Within HSE06+D3(BJ), SiS (Cmc21) (+3% biaxial strain in the (010) plane) (remark: without LO-TO splitting) is found to have a highest optical phonon frequency at Γ of 589 1/cm. monoclinic Ag2Ga2S3Te (C2) (+1.5% biaxial strain in the (010) plane) was studied in revPBE0 (remark: without LO-TO splitting), where its highest optical phonon frequency at Γ equals 336 1/cm. Within rVV10, monoclinic Pt3TeS2Se3 (Cm) (-3% uniaxial strain along [010]) (remark: without LO-TO splitting) is found to have a highest optical phonon frequency at Γ of 293 1/cm. Mn2SnS4 (Cmmm) (+0.75% shear strain between [010] and [100]) was studied in DFT (PBEsol) (remark: without LO-TO splitting), where its highest optical phonon frequency at Γ equals 303 1/cm.